Computed values

a Si vacancy near the interface of SiO2 on the polar faces of 4H-SiC (model 3), 5.8 Å into the 4H-SiC from interface 1, the Si face, (0001), of 4H-SiC against SiO2, at a site bonded to 4 C, Fermi level at the VBM of 4H-SiC, against Si | DFT (r2SCAN) (remark: one site in one model; the defect moves or rebonds away from this site; includes a wider rearrangement of the stack; not checked against measurements) | formation energy (charge +1) 5.48 eV
atomic H adsorbed on Ru(0001) precovered with 1.3 cod per nm², 1.59 nm² cell, cod: 1,5-cyclooctadiene | rev-vdW-DF2 (remark: this method missed its lab check on clean surfaces) | formation energy (against H2(g)) -0.61 eV
AlH(iPr-amd) adsorbed on Al/Cu-terminated θ-CuAl2(101), iPr-amd: N,N'-diisopropylacetamidinate | optB88-vdW//rev-vdW-DF2 (remark: the same calculation in rev-vdW-DF2 missed its lab check) | formation energy (against Al(s), CH4(g), NH3(g) and H2(g)) 4.45 eV
near-interface Al_Zn in an a-Al2O3/a-InGaZn4O7 stack, 3.8 Å into the amorphous InGaZn4O7 from interface 2, at a site bonded to 5 O, Fermi level at the VBM of amorphous InGaZn4O7, against fcc Al and hcp Zn | hybrid DFT (HSE06) (remark: one site in one model; a hybrid's energy for a metal is a doubtful reference; not checked against measurements) | formation energy (charge +1) -6.31 eV
COOH adsorbed on Ir(211) precovered with 1.6 (Cp) per nm², 1.82 nm² cell | RPBE//rev-vdW-DF2 (remark: the same calculation in rev-vdW-DF2 missed its lab check on clean surfaces) | formation energy (against H2O(g), CH4(g) and H2(g)) 1.30 eV
interstitial H near the HfO2–InAs(001) interface (In-terminated InAs), 7.1 Å into the InAs from interface 2, the lower cation-terminated (001) face of InAs against HfO2, bonded to 1 As at charge +1, bonded to 1 In at charge -1, Fermi level at the VBM of InAs, against H2 molecules | HISS (remark: one site in one model; not checked against measurements) | formation energy (charge 0) 1.88 eV
RhF adsorbed on Rh(111) precovered with 11.9 Zn per nm², 1.01 nm² cell | rev-vdW-DF2 (remark: this method missed its lab check on clean surfaces) | formation energy (against Rh(s), HF(g) and H2(g)) -0.40 eV | change in adsorption energy from the clean surface (positive if weaker) -1.42 eV
cyclo[CH2CH2CH2CH2CH] adsorbed on Al/Cu-terminated η2-CuAl(001) (axes b < c < a) | RPBE//rev-vdW-DF2 (remark: the same calculation in rev-vdW-DF2 missed its lab check) | formation energy (against CH4(g) and H2(g)) 4.59 eV
AlH(CH2CHCH2)* on Al-terminated Ni2Al3(10-11) | RPBE//rev-vdW-DF2 (remark: the same calculation in rev-vdW-DF2 missed its lab check) | formation energy (against Al(s), CH4(g) and H2(g)) 2.59 eV
interstitial H in the SiO2/Si(111) interface region, 9.0 Å deep on the Si side of interface 2, 2 Si bonds for q = +1, 1 Si bonds for q = -1, EF = E_VBM(Si), μ from H2 molecules | hybrid DFT (HSE06) (remark: one site in one model; not checked against measurements) | formation energy (charge +1) 0.85 eV | formation energy (charge 0) 1.78 eV | formation energy (charge -1) 2.47 eV
NH2NH on I-precovered Mo(110) (5.3 I/nm²), surface cell area 1.12 nm² | optB88-vdW//rev-vdW-DF2 (remark: the same calculation in rev-vdW-DF2 missed its lab check on clean surfaces) | formation energy (against NH3(g) and H2(g)) 0.17 eV | change in adsorption energy from the clean surface (positive if weaker) 0.57 eV
interstitial O in amorphous In-Ga-Zn oxide (In:Ga:Zn = 10:1:1), mean over 4 sites with 3 In around the defect's anion, Fermi level at the conduction band minimum, against ½O2 | hybrid DFT (HSE06) (remark: a learned potential made the glass; not checked against measurements, and a related check on crystals missed) | formation energy (charge -2) 0.07 eV
SiH3 adsorbed on a silicon-terminated NiSi2(111) slab precovered with 7.8 chlorine atoms per nm², surface cell area 1.15 nm² | RPBE//rev-vdW-DF2 (remark: the same calculation in rev-vdW-DF2 missed its lab check on clean surfaces; the surface itself rearranges; the layer rearranges into a higher form than its reference, and a lower one may exist) | formation energy (against SiH4(g) and H2(g)) 1.76 eV | change in adsorption energy from the clean surface (positive if weaker) 2.05 eV
oxygen vacancy (V_O) in amorphous indium gallium zinc oxide with In:Ga:Zn = 3:1:1, site-averaged (3 sites, 4 In per O site), EF = CBM, vs ½O2 | hybrid DFT (HSE06) (remark: a learned potential made the glass; not checked against measurements) | formation energy (charge +2) 2.79 eV
Zr_Si defect near the orthorhombic Hf0.5Zr0.5O2(100)/amorphous SiO2 interface, 2.0 Å into the amorphous SiO2 from interface 1, at a site bonded to 4 O, Fermi level at the VBM of orthorhombic Hf0.5Zr0.5O2, against hcp Zr and Si | DFT (r2SCAN) (remark: one site in one model; not checked against measurements) | formation energy (charge 0) -1.13 eV
interstitial O near the interface of amorphous HfO2 on amorphous InGa3Zn2O8, 0.1 Å into the amorphous HfO2 from interface 2, bonded to 1 Hf + 2 O at charge +2, bonded to 2 Hf + 1 In at charge -2, Fermi level at the VBM of amorphous InGa3Zn2O8, against O2 molecules | HISS (remark: one site in one model; not converged with the cell's size; not checked against measurements) | formation energy (charge -2) 5.31 eV
interstitial H in the HfO2/Ge(001) interface region, 0.1 Å into the Ge from interface 2, the lower (001) face of Ge against HfO2, bonded to 1 O at charge +1, bonded to 1 O at charge -1, Fermi level at the VBM of Ge, against H2 molecules | hybrid DFT (HSE06) (remark: one site in one model; includes a wider rearrangement of the stack; the H stays a proton, with its electrons on the stack's own atoms; not checked against measurements) | formation energy (charge 0) 0.13 eV | formation energy (charge -1) 0.52 eV
interstitial hydrogen close to the interface between pseudomorphic Al0.5Ga0.5N and GaN(0001), 2.7 Å into the GaN from interface 1, the Ga face, (0001), of GaN against Al0.5Ga0.5N, bonded to 1 N at charge +1, bonded to 3 Ga at charge -1, Fermi level at the VBM of GaN, against H2 molecules | HISS (remark: one site in one model; its depth differs with its charge; not checked against measurements) | formation energy (charge -1) 5.54 eV
O_i defect in amorphous Ga-Zn oxide, cation ratio Ga:Zn = 1:1, where the defect of charge 0 is a peroxide species, first O coordinated to Ga at 1.93 Å and Zn at 2.02 Å, second to Zn at 1.96 and 1.96 Å, EF at the bottom of the conduction band, with respect to 1/2 O2 | HISS (remark: a learned potential made the glass; not checked against measurements, and a related check on crystals missed; one site in one model; may include the glass's own relaxation) | formation energy (charge 0) 1.29 eV | formation energy (charge -2) -2.30 eV
CHC on Al-terminated D0₂₃-ZrAl3(110) | r2SCAN+rVV10//rev-vdW-DF2 (remark: the same calculation in rev-vdW-DF2 missed its lab check) | formation energy (against CH4(g) and H2(g)) 3.44 eV
H_ad on the Si-terminated Mo3Si(110) slab already carrying 4.4 Cl adatoms per nm², surface cell area 1.35 nm² | r2SCAN+rVV10//rev-vdW-DF2 (remark: the same calculation in rev-vdW-DF2 missed its lab check on clean surfaces) | formation energy (against H2(g)) -0.25 eV | change in adsorption energy from the clean surface (positive if weaker) -0.10 eV
SiH3SiH2SiH2 adsorbed on Si-terminated CoSi2(111) precovered with 0.7 iPr-dad per nm², 1.49 nm² cell, iPr-dad: 1,4-diisopropyl-1,4-diazabutadiene | r2SCAN+rVV10//rev-vdW-DF2 (remark: the same calculation in rev-vdW-DF2 missed its lab check on clean surfaces; an adsorbed state may be short-lived) | formation energy (against SiH4(g) and H2(g)) -1.29 eV
SiHI2 adsorbed on the Ru/Si-terminated (110) facet of RuSi with CsCl-type structure at an Si precoverage of 14.4 per nm², surface cell area 0.97 nm² | optB88-vdW//rev-vdW-DF2 (remark: the same calculation in rev-vdW-DF2 missed its lab check on clean surfaces) | formation energy (against HI(g), SiH4(g) and H2(g)) -2.44 eV | change in adsorption energy from the clean surface (positive if weaker) 1.00 eV
hydrogen at an interstitial site near the junction of orthorhombic-phase Hf0.5Zr0.5O2(100) and amorphous Al2O3, 6.5 Å into the orthorhombic Hf0.5Zr0.5O2 from interface 1, bonded to 1 O at charge +1, bonded to 1 Hf + 1 Zr at charge -1, Fermi level at the VBM of orthorhombic Hf0.5Zr0.5O2, against H2 molecules | DFT (r2SCAN) (remark: one site in one model; its depth differs with its charge; not checked against measurements) | formation energy (charge +1) -1.96 eV | formation energy (charge -1) 4.45 eV
Ga_Si substitutional defect near the Si3N4/GaN interface, polar-face model, 1.7 Å into the amorphous Si3N4 from interface 1, the Ga face, (0001), of GaN against Si3N4, at a site bonded to 4 N, Fermi level at the VBM of GaN, against α-Ga and Si | HISS (remark: one site in one model; a hybrid's energy for a metal is a doubtful reference; not checked against measurements) | formation energy (charge +1) 3.15 eV | formation energy (charge 0) 3.78 eV | formation energy (charge -1) 5.08 eV
TaBr adsorbed on Si-terminated TaSi2(10-12) precovered with 3.9 Cl per nm², 1.53 nm² cell | optB88-vdW//rev-vdW-DF2 (remark: the same calculation in rev-vdW-DF2 missed its lab check on clean surfaces; the layer rearranges into a higher form than its reference, and a lower one may exist) | formation energy (against Ta(s), HBr(g) and H2(g)) -1.70 eV | change in adsorption energy from the clean surface (positive if weaker) 0.06 eV
O-vacancy defect near the interface of an amorphous Y2O3 film on amorphous SiO2, 3.7 Å into the amorphous Y2O3 from interface 1, site bonded to 3 Y, EF at the VBM of amorphous Y2O3, vs. O2 molecules | HISS (remark: one site in one model; not checked against measurements) | formation energy (charge +1) 1.88 eV | formation energy (charge 0) 6.42 eV
O_i defect in amorphous In-Zn oxide, cation ratio In:Zn = 5:1, at a site where it rests at charge 0 as a peroxide ion, with O bonded to In at 2.31 Å, In at 2.36 Å, In at 2.42 Å, and O bonded to Zn at 2.06 Å, In at 2.20 Å, In at 2.39 Å, Fermi level at the conduction band minimum, against ½O2 | DD-PBE0 (remark: a learned potential made the glass; not checked against measurements, and a related check on crystals missed; a single hole may be bound too weakly; one site in one model; a lower form of another sort isn't counted) | formation energy (charge -1) 0.43 eV
SiC(CH3)(NCH3)2 adsorbed on Ni/Si-terminated NiSi(010) (axes b < a < c) | rev-vdW-DF2 (remark: this method missed its lab check; the surface itself rearranges; a pose that displaces a surface atom is lower) | formation energy (against CH4(g), NH3(g), SiH4(g) and H2(g)) 2.77 eV
interstitial-type In defect near the boundary of non-crystalline Al2O3 on non-crystalline InGa3Zn2O8, 5.7 Å into the amorphous InGa3Zn2O8 from interface 2, bonded to 6 O at charge +3, bonded to 1 In + 3 O at charge +1, Fermi level at the VBM of amorphous InGa3Zn2O8, against tetragonal In | HISS (remark: one site in one model; not converged with the cell's size; a hybrid's energy for a metal is a doubtful reference; not checked against measurements) | formation energy (charge +3) -9.79 eV
cyclo[CCCHCHCH] adsorbed on Si/Ti-terminated Ti5Si3(0001) | rev-vdW-DF2 (remark: this method missed its lab check; the program warned about an electronic state) | formation energy (against CH4(g) and H2(g)) 3.87 eV
interstitial O atom near the interface of Al2SiO5 with GaN(0001), 3.1 Å into the amorphous Al2SiO5 from interface 2, the N face, (000-1), of GaN against Al2SiO5, bonded to 1 Al + 1 O at charge +1, bonded to 1 Al + 1 Si at charge -2, Fermi level at the VBM of GaN, against O2 molecules | HISS (remark: one site in one model; not checked against measurements) | formation energy (charge +1) 0.08 eV | formation energy (charge 0) 0.74 eV